{"formula": "Mg₂Ta₂FeCoIr₂", "sg": "P4̄m2", "xc": "r2SCAN", "volume-normalized absorption cross section of a small nanosphere in water (400–700 nm) [μm²/μm³]": 8.8, "volume-normalized absorption cross section of a small nanosphere in water (700–1350 nm) [μm²/μm³]": 5.4}